amorphous In2O3, O atom (bonded to 3 In; 2.69 Å from the defect) at an O vacancy holding one H (charge +1; as H on metal; the missing O was bonded to 4 In; nearest metals In at 2.3 Å, In at 2.4 Å, In at 2.5 Å, In at 2.5 Å and In at 3.0 Å); LAK on r²SCAN geometries (remark: such values missed their lab check; a learned potential made the glass); ¹⁷O quadrupolar coupling constant C_Q 4.49 MHz
amorphous oxide of Ga and Zn in the atomic ratio 1:1, O atom (bonded to 2 Ga and 1 Zn at 1.83 to 1.98 Å) (the higher in coupling of 2 such), non-defective cell, melt-quench realization 6; HSE06 on r²SCAN geometries (remark: such values missed their lab check; a learned potential made the glass); ¹⁷O quadrupolar coupling constant C_Q 5.01 MHz
amorphous oxide of In and Zn in the atomic ratio 1:3, O atom (bonded to 3 In and 1 Zn; 3.44 Å from the defect) at an O vacancy with one H 3.4 Å away (charge -1; as H on metal; the missing O was bonded to 3 In and 1 Zn; the metals nearest to the vacant site are In at 1.7 Å, Zn at 2.0 Å, Zn at 2.2 Å, Zn at 2.7 Å and Zn at 3.0 Å); LAK on r²SCAN geometries (remark: such values missed their lab check; a learned potential made the glass; it may ionize in a larger cell; metals trap two of the electrons, and in HSE06 such forms are almost never as stable as charge +1); ¹⁷O quadrupolar coupling constant C_Q -1.79 MHz
amorphous oxide of In and Zn in the atomic ratio 1:2, O atom (neighbours Zn at 1.95 Å (which has 4 O), Zn at 1.98 Å (4 O), In at 2.04 Å (5 O), Zn at 2.06 Å (4 O); 3.08 Å from the defect) at an O vacancy with one H 3.9 Å away (charge -1; as H on metal; the missing O was bonded to 1 In and 3 Zn; the metals nearest to the vacant site are In at 1.7 Å, Zn at 1.8 Å, In at 2.4 Å, In at 2.5 Å and Zn at 3.2 Å); DFT-r2SCAN (remark: such values missed their lab check; a learned potential made the glass; it may ionize in a larger cell; metals trap two of the electrons, and in HSE06 such forms are almost never as stable as charge +1; includes a lasting rearrangement of the glass; the sign means little, as η is near 1); ¹⁷O quadrupolar coupling constant C_Q 3.40 MHz; electric-field-gradient (EFG) asymmetry η 0.95
amorphous oxide of In and Ga in the atomic ratio 2:1, O atom (bonded to 2 In and 2 Ga; 3.79 Å from the defect) at interstitial H (charge -1; as a hydroxyl; nearest metals Ga at 2.4 Å, In at 2.6 Å, Ga at 2.8 Å, In at 3.0 Å and In at 3.1 Å); DFT-r2SCAN (remark: such values missed their lab check; a learned potential made the glass; metals trap two of the electrons, and in HSE06 such forms are almost never as stable as charge +1); ¹⁷O quadrupolar coupling constant C_Q 3.92 MHz; electric-field-gradient (EFG) asymmetry η 0.80
amorphous indium gallium zinc oxide with an atomic ratio of In:Ga:Zn = 1:1:4, O atom (bonded to 1 In and 2 Zn; 3.33 Å from the defect) at an O vacancy (charge 0; the missing O was bonded to 1 In and 2 Zn; nearest metals Zn at 1.6 Å, Zn at 1.7 Å, In at 1.8 Å, Zn at 2.8 Å and In at 3.0 Å); LAK on r²SCAN geometries (remark: such values missed their lab check; a learned potential made the glass; the sign means little, as η is near 1); ¹⁷O quadrupolar coupling constant C_Q 3.08 MHz
amorphous indium gallium zinc oxide with an atomic ratio of In:Ga:Zn = 2:3:1, O atom (bonded to 1 In and 2 Ga; 3.81 Å from the defect) at an O vacancy holding one H (charge +1; as H on metal; the missing O was bonded to 1 In and 2 Ga; nearest metals Ga at 1.6 Å, In at 2.5 Å, Ga at 2.8 Å, Ga at 2.8 Å and In at 3.2 Å); HSE06 on r²SCAN geometries (remark: such values missed their lab check; a learned potential made the glass; includes a lasting rearrangement of the glass); ¹⁷O quadrupolar coupling constant C_Q 5.98 MHz
amorphous oxide of In and Zn in the atomic ratio 5:1, O atom (bonded to 4 In at 2.08 to 2.29 Å), non-defective cell, melt-quench realization 7; DFT-r2SCAN (remark: such values missed their lab check; a learned potential made the glass); ¹⁷O quadrupolar coupling constant C_Q 1.97 MHz; electric-field-gradient (EFG) asymmetry η 0.53
amorphous oxide of Ga and Zn in the atomic ratio 1:5, O atom (bonded to 1 Ga and 3 Zn; 3.76 Å from the defect) at an O vacancy (charge +2; the missing O was bonded to 4 Zn; nearest metals Zn at 2.1 Å, Zn at 2.4 Å, Zn at 2.5 Å, Zn at 2.5 Å and Zn at 3.0 Å); DFT-r2SCAN (remark: such values missed their lab check; a learned potential made the glass); ¹⁷O quadrupolar coupling constant C_Q -2.03 MHz; electric-field-gradient (EFG) asymmetry η 0.81
amorphous indium gallium zinc oxide with an atomic ratio of In:Ga:Zn = 2:1:1, O atom (bonded to 2 In and 1 Ga; 3.42 Å from the defect) at an O vacancy (charge +2; the missing O was bonded to 2 In, 1 Ga and 1 Zn; nearest metals In at 2.1 Å, Ga at 2.4 Å, In at 2.7 Å, Zn at 2.7 Å and In at 3.5 Å); LAK on r²SCAN geometries (remark: such values missed their lab check; a learned potential made the glass); ¹⁷O quadrupolar coupling constant C_Q 4.77 MHz
amorphous oxide of In and Ga in the atomic ratio 1:5, O atom (bonded to 3 Ga; 3.69 Å from the defect) at an O vacancy holding one H (charge +1; as H on metal; the missing O was bonded to 4 Ga; nearest metals Ga at 1.9 Å, Ga at 2.1 Å, Ga at 2.5 Å, Ga at 2.7 Å and Ga at 3.0 Å); HSE06 on r²SCAN geometries (remark: such values missed their lab check; a learned potential made the glass; the structure isn't a minimum in HSE06; includes a lasting rearrangement of the glass); ¹⁷O quadrupolar coupling constant C_Q 4.37 MHz
amorphous oxide of Ga and Zn in the atomic ratio 2:1, O atom (bonded to 2 Ga and 1 Zn; 2.88 Å from the defect) at an O vacancy (charge 0; the missing O was bonded to 2 Ga and 1 Zn; nearest metals Ga at 1.5 Å, Ga at 1.6 Å, Zn at 1.6 Å, Zn at 3.7 Å and Ga at 3.8 Å); HSE06 on r²SCAN geometries (remark: such values missed their lab check; a learned potential made the glass); ¹⁷O quadrupolar coupling constant C_Q 6.26 MHz
amorphous indium gallium zinc oxide with an atomic ratio of In:Ga:Zn = 5:1:3, O atom (bonded to 3 In and 1 Zn; 3.52 Å from the defect) at two interstitial H from a split H2 (charge 0; as one H on metal and a hydroxyl; the metals nearest to either H are Zn at 1.7 Å, Zn at 2.0 Å, In at 2.5 Å, In at 2.6 Å and In at 2.6 Å); DFT-r2SCAN (remark: such values missed their lab check; a learned potential made the glass; the sign means little, as η is near 1); ¹⁷O quadrupolar coupling constant C_Q 1.54 MHz; electric-field-gradient (EFG) asymmetry η 0.96
a-Ga$_{2}$O$_{3}$, O atom (bonded to 3 Ga; 2.71 Å from the defect) at interstitial H (charge -1; as a hydroxyl; nearest metals Ga at 2.5 Å, Ga at 2.6 Å, Ga at 2.9 Å, Ga at 3.2 Å and Ga at 3.2 Å); HSE06 on r²SCAN geometries (remark: such values missed their lab check; a learned potential made the glass; it may ionize in a larger cell; metals trap two of the electrons); ¹⁷O quadrupolar coupling constant C_Q 5.77 MHz
amorphous oxide of In and Zn in the atomic ratio 2:1, O atom (bonded to 3 In and 1 Zn; 3.79 Å from the defect) at interstitial H (charge -1; as H on metal; nearest metals In at 1.8 Å, In at 1.9 Å, In at 3.0 Å, In at 3.4 Å and Zn at 3.7 Å); LAK on r²SCAN geometries (remark: such values missed their lab check; a learned potential made the glass; usually not the lowest form at this charge; includes a lasting rearrangement of the glass); ¹⁷O quadrupolar coupling constant C_Q 1.93 MHz
amorphous indium gallium zinc oxide with an atomic ratio of In:Ga:Zn = 3:2:1, O atom (bonded to 2 In and 1 Ga; 3.23 Å from the defect) at an O vacancy (charge +2; the missing O was bonded to 1 In, 1 Ga and 2 Zn; nearest metals In at 2.2 Å, Zn at 2.3 Å, Ga at 2.5 Å, Zn at 2.6 Å and In at 3.6 Å); HSE06 on r²SCAN geometries (remark: such values missed their lab check; a learned potential made the glass; includes a lasting rearrangement of the glass); ¹⁷O quadrupolar coupling constant C_Q 4.49 MHz
amorphous indium gallium zinc oxide with an atomic ratio of In:Ga:Zn = 1:3:6, O atom (bonded to 1 In and 2 Ga; 2.39 Å from the defect) at an O vacancy holding one H (charge -1; as H on metal; the missing O was bonded to 1 In, 1 Ga and 2 Zn; nearest metals Zn at 1.6 Å, Zn at 1.8 Å, Ga at 2.2 Å, In at 2.3 Å and Zn at 2.6 Å); LAK on r²SCAN geometries (remark: such values missed their lab check; a learned potential made the glass; it may ionize in a larger cell; metals trap two of the electrons, and in HSE06 such forms are almost never as stable as charge +1); ¹⁷O quadrupolar coupling constant C_Q 4.82 MHz
amorphous oxide of Ga and Zn in the atomic ratio 1:2, O atom (bonded to 3 Ga; 3.53 Å from the defect) at interstitial H (charge +1; as a hydroxyl; nearest metals Ga at 2.4 Å, Zn at 2.5 Å, Zn at 2.5 Å, Zn at 2.7 Å and Zn at 2.7 Å); LAK on r²SCAN geometries (remark: such values missed their lab check; a learned potential made the glass; includes a lasting rearrangement of the glass); ¹⁷O quadrupolar coupling constant C_Q 4.89 MHz
amorphous indium gallium zinc oxide with an atomic ratio of In:Ga:Zn = 2:1:2, O atom (bonded to 1 In, 1 Ga and 2 Zn at 1.84 to 2.33 Å), non-defective cell, melt-quench realization 5; DFT-r2SCAN (remark: such values missed their lab check; a learned potential made the glass); ¹⁷O quadrupolar coupling constant C_Q 4.11 MHz; electric-field-gradient (EFG) asymmetry η 0.73
amorphous oxide of In and Ga in the atomic ratio 1:2, O atom (bonded to 1 In and 2 Ga at 1.81 to 2.06 Å), non-defective cell, melt-quench realization 7; HSE06 on r²SCAN geometries (remark: such values missed their lab check; a learned potential made the glass); ¹⁷O quadrupolar coupling constant C_Q 5.58 MHz
amorphous Ga-Zn oxide (Ga:Zn = 5:1), O atom (bonded to 3 Ga; 2.65 Å from the defect) at interstitial H (charge -1; as H on metal; nearest metals Ga at 1.6 Å, Ga at 2.3 Å, Ga at 2.6 Å, Ga at 3.0 Å and Ga at 3.2 Å); HSE06 on r²SCAN geometries (remark: such values missed their lab check; a learned potential made the glass; usually not the lowest form at this charge); ¹⁷O quadrupolar coupling constant C_Q 6.03 MHz
amorphous indium gallium zinc oxide with an atomic ratio of In:Ga:Zn = 5:1:6, O atom (bonded to 3 In and 1 Zn at 2.00 to 2.23 Å), non-defective cell, melt-quench realization 7; HSE06 on r²SCAN geometries (remark: such values missed their lab check; a learned potential made the glass); ¹⁷O quadrupolar coupling constant C_Q 2.29 MHz
amorphous In-Ga-Zn oxide (In:Ga:Zn = 1:3:2), O atom (bonded to 1 In, 1 Ga and 1 Zn; to 1 In, 2 Ga and 1 Zn without the defect; 1.39 Å from the defect) at an O vacancy (charge +2; the missing O was bonded to 1 In, 2 Ga and 1 Zn; nearest metals In at 2.0 Å, Ga at 2.3 Å, Zn at 2.4 Å, Ga at 2.4 Å and In at 2.7 Å); LAK on r²SCAN geometries (remark: such values missed their lab check; a learned potential made the glass; includes a lasting rearrangement of the glass); ¹⁷O quadrupolar coupling constant C_Q 4.24 MHz
amorphous oxide of In and Ga in the atomic ratio 3:1, O atom (bonded to 2 In and 1 Ga at 1.89 to 2.21 Å), non-defective cell, melt-quench realization 6; DFT-r2SCAN (remark: such values missed their lab check; a learned potential made the glass); ¹⁷O quadrupolar coupling constant C_Q 4.04 MHz; electric-field-gradient (EFG) asymmetry η 0.61